Calculated properties

formula & space group & method & remark & E$_{form}$ [eV per atom] \\
\hline
Zn$_{5}$Mg$_{2}$STe$_{6}$ & R3m, #160 & vdW-DF-cx & doubtful: it includes the strain energy of another functional's geometry & -0.54 \\
NiSr & P6$_{3}$/mmc, #194 & DFT (LDA) & doubtful: it includes the strain energy of another functional's geometry & 0.05 \\
Ca$_{2}$SrF$_{6}$ & P$\bar{3}$1m, #162 & vdW-DF3-opt2 & - & -4.00 \\
Mg$_{2}$TeH$_{2}$ & I4/mmm, #139 & DFT-r2SCAN & - & -0.37 \\
CdB$_{2}$SiO$_{6}$ & R$\bar{3}$, #148 & GAM & doubtful: it includes the strain energy of another functional's geometry & -1.93 \\
Au$_{3}$Nb$_{2}$ & Immm, #71 & vdW-DF2 & - & -0.06 \\
Fe2CoGe & P4/mmm & DFT-HSE06 & - & -0.23 \\
SnPd$_{7}$ & Fm$\bar{3}$m, #225 & DFT-PBEsol & - & -0.28 \\
PbHf$_{2}$Ca$_{3}$O$_{9}$ & P$\bar{3}$m1, #164 & DFT-HSE06 & - & -2.78 \\
Ga$_{2}$CaSiPN$_{3}$ & Cm, #8 & DFT-PBEsol & - & -0.66 \\
Sn$_{2}$Ag & R$\bar{3}$m, #166 & DFT-r2SCAN & - & 0.12 \\
AlNi$_{2}$Y & P4/mmm, #123 & DFT (LDA) & doubtful: it includes the strain energy of another functional's geometry & -0.41 \\
Na2TeF6 & P-31m & SevenNet-l3i5+D3(BJ) (machine-learned potential) & - & -2.52 \\
TaNaOCl$_{4}$ & C2, #5 & DFT-PBEsol & doubtful: it includes the strain energy of another functional's geometry & -1.89 \\
IrNaS$_{2}$ & R3m, #160 & r2SCAN+D3(BJ)-ATM & doubtful: it includes the strain energy of another functional's geometry & -0.91 \\
2H-SiGe & - & RPA@r2SCAN & - & 0.02 \\
Ca2Sc2O5 & C2/m & DFT-PBEsol & - & -3.32 \\
MgCu$_{2}$SiS$_{3}$Te & Cm, #8 & DFT-PBEsol & - & -0.59 \\
Hg$_{4}$Se$_{3}$Te & P3m1, #156 & DFT-PBEsol & - & -0.18 \\
Be4Te3O & P-43m & DFT-r2SCAN & - & -0.67 \\
LuSeF & P4/nmm & rev-vdW-DF2 & - & -2.83 \\
ScInN2 & R-3m & DFT (LDA) & - & -1.17 \\
AlInSrTe$_{4}$ & P4/nbm, #125 & AM05 & doubtful: it includes the strain energy of another functional's geometry & -0.76 \\
gallium vanadate & Cmcm, #63 & DFT-PBEsol & - & -2.20 \\
CuYSrS$_{3}$ & Cmcm, #63 & DFT-r2SCAN & - & -1.98 \\
Hf2InC & R-3m & DFT-r2SCAN & - & -0.82 \\
Ga$_{2}$Si$_{2}$O$_{7}$ & C2/m, #12 & DFT-PBEsol & - & -2.41 \\
Zn$_{2}$CuBa & R3m, #160 & r2SCAN+SOC & - & -0.19 \\
Al$_{3}$PdCa$_{3}$Ge$_{2}$ & P$\bar{6}$2m, #189 & MACE-MPA-0 (machine-learned potential) & - & -0.64 \\
Zn$_{4}$Au$_{2}$GeSi & P$\bar{6}$m2, #187 & AM05 & doubtful: it includes the strain energy of another functional's geometry & 0.12 \\
ZnCd$_{2}$MgSO$_{3}$ & Pm, #6 & DFT-r2SCAN & - & -1.54 \\
Na2LiAlI4 & I4/mmm & DFT-PBEsol & - & -1.06 \\